Simulation summary

## bare (110) facet of InP, etch step CF3I(g) → CF3 (on 1 In) + I (on 1 P) (CF3I breaking its C-I bond), 1.47 nm² cell
r2SCAN+rVV10 results
Bader atomic charge of the reacting carbon atom in the transition-state structure: 1.57 e
Bader atomic charge of the reacting iodine atom in the transition-state structure: -0.03 e